Calculated properties

crystal, case, method, remark, "Hf 4f7/2 binding energy (referenced to the vacuum level of the adsorbate-free surface, calibrated to one measured line) [eV]"
amorphous HfO2 with a surface OH density of 6.7 nm⁻², "surface Hf atom (bonded to 6 O, and to Cl of the adsorbate; 1.4 Å below the adsorbate-free surface's top heavy atom) beside intact adsorbed TaCl5, coverage 0.84 per nm²", r2SCAN ΔSCF on r2SCAN+rVV10 geometries, "its lab check passed, but had no case like this; one small patch, and a learned potential made the glass; its calibration, in a metal, may not carry over; a bond of the surface opens; less sure for a transition metal in a compound", 21.28